First-principles data

Compound & System & Theory & Remark & ¹⁷O quadrupole coupling C_Q (eQV_zz/h) [MHz] \\
\hline
amorphous InGaZnO4 & O atom (bonded to 2 In and 2 Ga; 3.81 Å from the defect) at interstitial H (charge -1; as a hydroxyl; nearest metals In at 2.6 Å, Zn at 2.6 Å, Ga at 2.7 Å, Ga at 2.8 Å and In at 3.0 Å) & LAK on r²SCAN geometries & such values missed their lab check; a learned potential made the glass; metals trap two of the electrons, and in HSE06 such forms are almost never as stable as charge +1; includes a lasting rearrangement of the glass & 2.02 \\